Calculated properties

crystal	symmetry	system	theory	remark	top zone-centre optical mode [cm-1]
V2HfS6	P-31m	-	r²SCAN+D3(BJ)	without LO-TO splitting	361
In4N2PAs	I-4	-	r2SCAN	without LO-TO splitting	510
Al2Ga2N3As	P3m1	at 20 GPa	PBEsol	without LO-TO splitting	763
Li5HBr3F	Cm	-	PBEsol	without LO-TO splitting	982
Ga5N2AsSb2	R3m	-	PBEsol	without LO-TO splitting	609
Al3PtRu2	Cmmm	at 4.5 GPa	HSE06	without LO-TO splitting	367
Ru2SrGeAs	I4mm	+3% biaxial strain in the (001) plane	PET-OMat-S (machine-learned potential)	without LO-TO splitting	244
nickel monoboride	Cmcm	+1.5% shear strain between [010] and [100]	MACE-MPA-0 (machine-learned potential)	without LO-TO splitting	694
Cu4AuHf	F-43m	-	PBEsol	without LO-TO splitting	346
SnHfSe3Te	P3m1	-	rVV10	without LO-TO splitting	232
Zn2SnCdTe4	I-4	-1.5% uniaxial strain along [001]	PET-OMat-S (machine-learned potential)	without LO-TO splitting	161
Sc7InN8	Cmmm	-	r2SCAN	without LO-TO splitting	643
AgCaTeI	R-3m	-	LDA	without LO-TO splitting	223
PtLaP	P6_3/mmc	-	SevenNet-0 (machine-learned potential)	without LO-TO splitting	220
CuSiAsS	R3m	-	r2SCAN	without LO-TO splitting	562
Ag2Ba2S2Se	C2/m	+1.5% biaxial strain in the (001) plane	PBEsol	without LO-TO splitting	230
PdGa2	Fm-3m	-	MACE-MPA-0 (machine-learned potential)	without LO-TO splitting	156
K3FrBr4	Cmmm	-	r2SCAN	without LO-TO splitting	132
Cu2SiO3	Cmc2_1	+0.8% biaxial strain in the (100) plane	HSE06+D3(BJ)	without LO-TO splitting	1149
Al3PSb2	P3m1	on the lattice of Ga3PSb2	HSE06	without LO-TO splitting	429
ZrCu2Pb2	I4/mmm	on the lattice of ZrCu2Ge2	PBEsol	without LO-TO splitting	308
Zn2CaGeSi	I-4m2	-	PBEsol	without LO-TO splitting	247
Ag2Al3	P-3m1	-	MACE-MPA-0 (machine-learned potential)	without LO-TO splitting	264
Cu2In	Cmcm	at 8 GPa	PET-MAD-S 1.6 (machine-learned potential)	without LO-TO splitting	235
Al2In5P4As3	R3m	-	HISS	without LO-TO splitting	453
ZrSnPtSe6	Cm	-	r²SCAN+D3(BJ)	without LO-TO splitting	268
ordered Sn0.125Si0.875	Cm	-1.6% biaxial strain in the (001) plane	PET-OMat-S (machine-learned potential)	without LO-TO splitting	507
ordered In0.5Ga0.5S0.5Se0.5	P6_3mc	-	LDA	without LO-TO splitting	314
Cu3Ni3Sn2	Fmmm	-	r2SCAN	without LO-TO splitting	248
Cd2OTe	I-42d	-1.5% biaxial strain in the (001) plane	PET-OMat-S (machine-learned potential)	without LO-TO splitting	379
ScTiCu4In2	P4/mmm	-	PET-OMat-S (machine-learned potential)	without LO-TO splitting	242
Ti2TaS5Se	P3m1	-	rVV10	without LO-TO splitting	376